{"formula": "titanium orthosilicate (TiSiO₄)", "sg": "#3", "case": "neutral V_{Ti} defect (site 2 of 3), 36-atom supercell, elemental reference states", "xc": "GGA-PBEsol", "remark": "doubtful: it includes the strain energy of another functional's geometry", "formation energy E_f [eV]": 15.0}
{"formula": "Pt4GeSi", "sg": "Cmmm", "case": "neutral Si-on-Ge antisite, 24-atom cell, from the pure elements", "xc": "PET-OMAD-S (machine-learned potential)", "formation energy E_f [eV]": -1.1}
{"formula": "AsS₂Sb₂", "sg": "#12", "case": "neutral V_{As} defect, 30-atom supercell, elemental reference states", "xc": "r²SCAN", "formation energy E_f [eV]": 1.6}
{"formula": "CoNiSi₄", "sg": "#59", "case": "neutral Co_{Ni} defect, 24-atom supercell, elemental reference states", "xc": "DFT-LDA", "remark": "doubtful: it includes the strain energy of another functional's geometry", "formation energy E_f [eV]": -0.2}
{"formula": "Ba₂O₆TiZr", "sg": "#225", "case": "neutral V_{Ba} defect, 40-atom supercell, elemental reference states", "xc": "MACE-MPA-0 (machine-learned potential)", "formation energy E_f [eV]": 7.5}
{"formula": "cubic aluminium arsenide", "case": "neutral V_{Al} defect, supercell size: 54 atoms, chemical potential limit: As-rich", "xc": "GGA-PBE", "formation energy E_f [eV]": 2.8}
{"formula": "GeSi5", "sg": "I-4m2", "case": "neutral Si vacancy (site 3 of 3), 30-atom cell, Ge-rich", "xc": "MS2", "remark": "doubtful: it includes the strain energy of another functional's geometry", "formation energy E_f [eV]": 4.0}
{"formula": "C₅GeSi₆", "sg": "#1", "case": "neutral Ge_{C} defect (site 1 of 5), 24-atom supercell, elemental reference states", "xc": "PBE+D3(BJ)", "remark": "doubtful: it includes the strain energy of another functional's geometry", "formation energy E_f [eV]": 2.3}
{"formula": "Ga2CS", "sg": "Cm", "case": "neutral S-on-C antisite, under +3.6% of biaxial strain in the (10-10) plane (on the ordered crystal's own axes), 32-atom cell, from the pure elements", "xc": "PET-OMat-S+D3(BJ) (machine-learned potential)", "formation energy E_f [eV]": -1.8}
{"formula": "BaLi₂O₇Ta₂", "sg": "#139", "case": "neutral V_{Li} defect, 24-atom supercell, elemental reference states", "xc": "PET-OMat-S (machine-learned potential)", "formation energy E_f [eV]": 4.4}
{"formula": "α-O₅SV", "case": "neutral v_{O} defect (1-fold site), 28-atom supercell, elemental reference states", "xc": "DFT-LDA", "remark": "doubtful: it includes the strain energy of another functional's geometry", "formation energy E_f [eV]": 3.5}
{"formula": "AlInMg₂O₁₀P₂", "sg": "#4", "case": "neutral V_{O} defect (site 7 of 10), 32-atom supercell, elemental reference states", "xc": "GGA-PBEsol", "formation energy E_f [eV]": 3.9}
{"formula": "GeMoSi₇W₃", "sg": "#107", "case": "neutral V_{Si} defect (next to 1 Ge, 4 Si and 5 W), 24-atom supercell, elemental reference states", "xc": "r²SCAN", "remark": "doubtful: it includes the strain energy of another functional's geometry", "formation energy E_f [eV]": 2.7}
{"formula": "Al₄As₅Ga₂P", "sg": "#156", "case": "neutral As_{Ga} defect (site 1 of 2), 36-atom supercell, elemental reference states", "xc": "GGA-PBEsol", "formation energy E_f [eV]": 2.0}
{"formula": "Ba₅Si₃", "sg": "#130", "case": "neutral V_{Si} defect (next to 9 Ba), supercell size: 32 atoms, chemical potential limit: Si-rich", "xc": "PET-OMat-S (machine-learned potential)", "formation energy E_f [eV]": 1.2}
{"formula": "Hg₂Mg₂Te₅Zn", "sg": "#8", "case": "neutral Mgᵢ defect, 30-atom supercell, elemental reference states", "xc": "RPBE", "remark": "doubtful: it includes the strain energy of another functional's geometry", "formation energy E_f [eV]": 0.2}